We ran rVV10 on TlGaSSe (No. 186) (+3.6% biaxial strain in the (0001) plane) and found that its E$_{strain}$ is 14.21 meV/atom and its mean in-plane stress (negative in compression) is 2.160 GPa.

We ran DFT-r2SCAN on Ba$_{2}$LuVO$_{6}$ (No. 225) (remark: without LO-TO splitting) and found that its highest optical phonon frequency at Γ is 770 cm^-1.

When Hg2Zn3SSe4 (R3m) (+1.2% biaxial strain in the (11-20) plane) is calculated with vdW-DF-C09, the E$_{strain}$ is 1.864 meV/atom and the mean in-plane stress (negative in compression) is 1.062 GPa.

When half-Heusler ErPdSb is calculated with DFT-PBEsol (remark: doubtful: the run may have ended in a false, metastable or unconverged electronic or spin state), the density of states within about 0.4 eV of the Fermi energy is 3.468 states/eV per atom, the near-E$_{F}$ spin polarization is -89.02 % and the highest spin moment of any atom is 2.553 Bohr magnetons.